Computed values

Calculations on SiFI₂* → SiI₂* + F* on the Si-terminated Mo₅Si₃(110) surface with RPBE//rev-vdW-DF2 (remark: not checked against measurements) yield a ΔE of reaction with adsorbates at infinite separation of -0.48 eV.
With HSE06-D3(BJ)//r2SCAN+rVV10 with a ωB97M-V cluster correction, we obtain for the reaction SiH3* → SiH2* + H* (decomposition of an adsorbed fragment; the group's H moves to a surface C atom that is bonded to its site) at two bonded surface atoms (C-SiH3 and bare C) on otherwise hydrogen-covered diamond (110) surface (1.07 nm² cell) (remark: not checked against measurements; the reference surface relaxed to a lower form) an E$_{rxn}$ of -0.16 eV.
With r2SCAN+rVV10, we obtain for the reaction Al-O + H2O → Al-OH + H-O of one molecule with one Al-O bond in LaAlO$_3$ in non-crystalline form (at one 1.78 Å bond picked as typical, with the attacked Al bonded to 4 O, and the leaving O to 2 Al and 1 La at angles of 114° and 122° to the bond) (remark: this method missed its lab check on reaction energies; a learned potential made the glass; other bonds change too; the search is unsure in glasses with a metal) a product-state energy with the free molecule plus empty glass as the zero of energy (negative = more stable) of -0.08 eV.
With ωB97M-V//r2SCAN+rVV10, we obtain for the reaction H* + H* → H2(g) (recombinative desorption) at two bonded surface atoms (In-H and As-H) on otherwise clean InAs(110) surface (1.57 nm² cell) (remark: not checked against measurements) a reaction energy to the separated products of 0.05 eV, a surface reaction energy excluding product desorption of -0.07 eV and an E$_{des}$ (product) of 0.11 eV.
With r2SCAN+rVV10, we obtain for the ligand transfer F* + GeCl4 → Cl* + GeFCl3, which hands Cl to a top Mg atom (originally bonded to 5 F) on MgF2(110) (1.58 nm² cell) (remark: not checked against measurements; the ligand ends on another atom) a reaction energy ΔE = E(separated products) − E(separated reactants) of 0.42 eV.
With optB88-vdW//rev-vdW-DF2, we obtain for the reaction Ta(CH3)2(NH2)Cl2* → Ta(CH3)2Cl2* + NH2* on N-terminated ε-TaN(10-11) (remark: this method puts whole depositions too far uphill; a bond is so stretched that an adsorbate may be little more than its pieces) a ΔE of reaction with adsorbates at infinite separation of -0.73 eV.
With r2SCAN+rVV10, we obtain for the reaction SiH4(g) + NH2* → NH(SiH3)* + H2(g) (exchange with a surface group; the molecule's Si atom gives one of its own H atoms to the leaving group, and takes the surface's) at a surface In atom on otherwise H-terminated InN(0001) (H on three top atoms in four, a neighbouring In bears H, 1.30 nm² cell) (remark: not checked against measurements; the surface rearranged as it relaxed) a net reaction energy including product desorption, from separated reactants to separated products of -0.29 eV.
Calculations on dissociation of I from adsorbed SiIOC(CH$_3$)(CHC(CH$_3$)(O)), leaving SiOC(CH$_3$)(CHC(CH$_3$)(O))* with I* also adsorbed, on the Co/Si-terminated (110) facet of CoSi$_2$ with RPBE//rev-vdW-DF2 (remark: not checked against measurements) yield a ΔE of reaction with adsorbates at infinite separation of -0.18 eV.
With optB88-vdW//rev-vdW-DF2, we obtain for the reaction Ti(N(CH3)2)4* + H* → Ti(N(CH3)2)3* + HN(CH3)2* on Si/Ti-terminated Ti5Si3(0001) (remark: this method puts whole depositions too far uphill; the program warned about an electronic state) a ΔE of reaction with adsorbates at infinite separation of 0.44 eV.
With rev-vdW-DF2, we obtain for the elementary step SiH$_4$* → SiH$_3$* + H* on Cl-covered Mo(321) with 7.2 preadsorbed Cl atoms per nm² (1.11 nm² cell) (remark: not checked against measurements; an adsorbed state may be short-lived; it may split as it lands) a ΔE of reaction with adsorbates at infinite separation of -1.51 eV.
With optB88-vdW//rev-vdW-DF2, we obtain for Al(CH$_3$)$_3$Br(ads) → Al(CH$_3$)$_3$(ads) + Br(ads) on Al-terminated D023-ZrAl$_3$(110) (remark: this method puts whole depositions too far uphill) a ΔE of reaction with adsorbates at infinite separation of -0.58 eV.
With RPBE//rev-vdW-DF2, we obtain for the reaction Al(CH3)3* + NiCl2* → Al(CH3)3Cl* + NiCl* on Ni(111) (remark: this method puts whole depositions too far uphill; a bond is so stretched that an adsorbate may be little more than its pieces) a ΔE of reaction with adsorbates at infinite separation of 0.30 eV.
Calculations on Ru(C$_2$H$_5$)Cl(CO)$_3$* → Ru(C$_2$H$_4$)Cl(CO)$_3$* + H* on Al/Ru-terminated RuAl(110) with optB88-vdW//rev-vdW-DF2 (remark: this method puts whole depositions too far uphill; a ligand is bound by another atom than usual) yield a ΔE of reaction with adsorbates at infinite separation of -0.31 eV.
With RPBE//r2SCAN+rVV10, we obtain for the ligand transfer F* + B(NMe2)3 → NMe2* + BF(NMe2)2, which hands NMe2 to a top Li atom (originally bonded to 5 F) on LiF(100) slab (1.18 nm² cell) (remark: not checked against measurements; a surface atom is also pulled from its site; the product has a lower form) a reaction energy ΔE = E(separated products) − E(separated reactants) of 2.75 eV and a reaction energy of the product desorption step of -0.31 eV.
Calculations on the etch step *GaF + *N + HF(g) + H2O(g) → *GaF-F + *N-H + H2O(g), where F is shared with Ga (HF splitting its H-F bond over GaF and N, with H2O as the proton's relay) on GaN(0001) with 75 % F coverage relative to top-layer Ga (at a site where one N atom starts bonded to Ga at 1.95, Ga at 1.97, Ga at 1.98, Ga at 1.99 Å, 1.05 nm² cell) with rev-vdW-DF2//r2SCAN+rVV10 (remark: not checked against measurements; other bonds change too; the polar slab has an unscreened field; the product isn't quite the equation's) yield an energy change from the separated reactants to the products as adsorbed, desorption not included of -1.73 eV.
Calculations on the reaction SiIOC(CH$_3$)(CHC(CH$_3$)(O))* → SiOC(CH$_3$)(CHC(CH$_3$)(O))* + I* at the Ni/Si-terminated NiSi(010) surface, with lattice constants b < a < c with rev-vdW-DF2 (remark: not checked against measurements) yield a ΔE of reaction with adsorbates at infinite separation of 0.06 eV.
Calculations on the reaction SiCl2I* → SiClI* + Cl* on Sc/Si-terminated ScSi(010) (axes c < a < b) with optB88-vdW//rev-vdW-DF2 (remark: not checked against measurements) yield a ΔE of reaction with adsorbates at infinite separation of -0.89 eV.
With r2SCAN+rVV10//rev-vdW-DF2, we obtain for SiH$_2$I$_2$(ads) → SiHI$_2$(ads) + H(ads) on MoSi$_2$(112) (tetragonal, Si termination, I precoverage 5.6 nm⁻²) (1.24 nm² cell) (remark: not checked against measurements; the surface itself rearranges; the layer rearranges into a higher form than its reference, and a lower one may exist; the search may have missed a lower arrangement of the layer) a ΔE of reaction with adsorbates at infinite separation of 0.09 eV.
With optB88-vdW//rev-vdW-DF2, we obtain for the reaction Hf(N(CH3)2)3(Cp)* → Hf(CH3NCH2)(N(CH3)2)2(Cp)* + H* on Si-terminated HfSi(210) (axes b < c < a) (remark: this method puts whole depositions too far uphill) a ΔE of reaction with adsorbates at infinite separation of -0.33 eV.
With RPBE//rev-vdW-DF2, we obtain for the decomposition of AlCl* to Al* and Cl* on the (110) surface of RhAl, Al/Rh-terminated and precovered with 8.9 O per nm² (1.01 nm² cell) (remark: this method puts whole depositions too far uphill; the surface itself rearranges; the layer rearranges into a higher form than its reference, and a lower one may exist; may include a further rebuilding of the surface) a ΔE of reaction with adsorbates at infinite separation of 0.59 eV.
With r2SCAN+rVV10, we obtain for the reaction Zr-O + HBr → Zr-Br + H-O of one molecule with one Zr-O bond in ZrO$_2$ in non-crystalline form (at one 1.94 Å bond picked for a low transition state, with the attacked Zr bonded to 6 O, and the leaving O to 2 Zr at an angle of 150° to the bond) (remark: this method missed its lab check on reaction energies; a learned potential made the glass; other bonds change too; the search is unsure in glasses with a metal; the molecule falls apart with no barrier; the attacked bond doesn't fully break) a product-state energy with the free molecule plus empty glass as the zero of energy (negative = more stable) of -0.41 eV.
Calculations on the reaction Al(acac)I* → Al(acac)* + I* on Al-terminated Ni2Al3(10-11) (acac: acetylacetonate) with rev-vdW-DF2 (remark: this method puts whole depositions too far uphill) yield a ΔE of reaction with adsorbates at infinite separation of 0.03 eV.
Calculations on the reaction Hf-O + H2 → Hf-H + H-O of one molecule with one Hf-O bond in Hf$_2$Si$_2$O$_5$N$_2$ in non-crystalline form (at one 2.11 Å bond picked for a low product, with the attacked Hf bonded to 4 O and 2 N, and the leaving O to 3 Hf at angles of 91° and 122° to the bond) with rev-vdW-DF2 on r2SCAN+rVV10 geometries (remark: the same calculation in r2SCAN+rVV10 missed its lab check on reaction energies; a learned potential made the glass; other bonds change too; the search is unsure in glasses with a metal) yield a product-state energy with the free molecule plus empty glass as the zero of energy (negative = more stable) of -0.21 eV.
With rev-vdW-DF2, we obtain for N$_2$O* → N$_2$* + O* on Rh(111) with 2.5 Me-amd per nm² (1.57 nm² cell, Me-amd: N,N'-dimethylacetamidinate) (remark: not checked against measurements) a ΔE of reaction with adsorbates at infinite separation of -2.35 eV.
Calculations on the Al(CH$_3$)$_2$* + CuI* → Al(CH$_3$)$_2$I* + Cu* step on the (101) facet of θ-phase CuAl$_2$ with Al/Cu termination with rev-vdW-DF2 (remark: this method puts whole depositions too far uphill; an adsorbate has partly split) yield a ΔE of reaction with adsorbates at infinite separation of 0.05 eV.
With rev-vdW-DF2//r2SCAN+rVV10, we obtain for the etch step *NH + HI(g) → I (held as an anion, near the surface but with no covalent bond to it) + *NH-H (HI splitting its H-I bond) on AlN(10-10) passivated with a single OH on every outermost Al and a single H on every outermost N (0.93 nm² cell) (remark: not checked against measurements; other bonds change too; the surface is metastable, as it has a lower form) a product energy minus the sum of the isolated reactant energies of -0.82 eV.
With RPBE//r2SCAN+rVV10, we obtain for the reaction H(g) + H* → H2(g) (abstraction by a radical) at a surface Si atom on 2×1 reconstructed (001) surface of 3C-SiC covered with H (1.52 nm² cell) (remark: not checked against measurements) a net reaction energy including product desorption, from separated reactants to separated products of -1.04 eV, an E$_{rxn}$ with the gaseous product still adsorbed, relative to the separated reactants of -1.04 eV and an E$_{des}$ (product) of 0.00 eV.
With ωB97M-V//r2SCAN+rVV10, we obtain for the etch step (*N)2TiF2 + HF(g) + H2O(g) → (*N)TiF3 + *NH + H2O(g) (HF breaking the Ti-N back bond, with H2O as the proton's relay; once the site has reacted with 1 HF; Ti in place of the reacting Si atom; the site also has a dative bond to *NH2) on β-Si3N4(0001) with 6.0 NH2 and 6.0 NH per nm² (1.50 nm² cell) (remark: not checked against measurements) a reaction energy ΔE = E(separated products) − E(separated reactants) of -0.85 eV and an energy change from the separated reactants to the products as adsorbed, desorption not included of -1.35 eV.
Calculations on Al(CH₃CH(CH₂)CH₃)Cl₂* → AlCl₂* + CH₃CH(CH₂)CH₃* on the Al-terminated NiAl(100) surface with r2SCAN+rVV10//rev-vdW-DF2 (remark: this method puts whole depositions too far uphill) yield a ΔE of reaction with adsorbates at infinite separation of 0.12 eV.
Calculations on HCOOH* → HCOO* + H* on Ir(211) precovered with 1.8 CH$_2$CHCH$_2$/nm² (1.09 nm² cell) with optB88-vdW//rev-vdW-DF2 (remark: not checked against measurements) yield a ΔE of reaction with adsorbates at infinite separation of -1.16 eV.
With HSE06-D3(BJ)//r2SCAN+rVV10, we obtain for the reaction Ge2H5* → GeH2* + GeH3* (decomposition of an adsorbed fragment; the group's GeH3 moves to a surface Si atom that is bonded to its site, and its Ge atom bonds to a surface Si atom that is bonded to its site) at neighbouring atoms of two dimers in one row (Si-Ge2H5 and Si-H) on clean Si(001)-(2×1) apart from the reaction site (2.36 nm² cell) (remark: not checked against measurements; the reference surface relaxed to a lower form) a ΔE$_{rxn}$, product at the best site found of -0.83 eV.
With HSE06-D3(BJ)//r2SCAN+rVV10, we obtain for the etch step (*Ge)2(*GeI)GeI + H(g) → Ge-H-Ge, with the radical bridging the two atoms whose bond has parted (H• breaking the Ge-Ge dimer bond) on I-terminated Ge(100)-(2×1), one I per dimer atom (1.28 nm² cell) (remark: not checked against measurements; other bonds change too; the product isn't quite the equation's) a lowest reaction energy found among the sites, separated reactants to product of -1.08 eV.